Computed values

transition-state theory on RPBE//r2SCAN+rVV10 run on slab of Si(110) whose top-layer atoms are each capped with one H, etch step (*Si)(*SiH)2SiH + HBr(g) → (*Si)(*SiH)SiHBr + *SiH2 (HBr breaking the Si-Si chain bond), A_cell = 1.25 nm² (remark: r2SCAN+rVV10 missed its lab check on barriers) finished: log10 of the forward rate per vacant site (s⁻¹) from the gas at a reactant partial pressure of 1 Torr and 25 °C = -26.6, log10 of the forward rate per vacant site (s⁻¹) from the gas at a reactant partial pressure of 1 Torr and 250 °C = -13.8, log10 of the forward rate per vacant site (s⁻¹) from the gas at a reactant partial pressure of 1 Torr and 600 °C = -6.9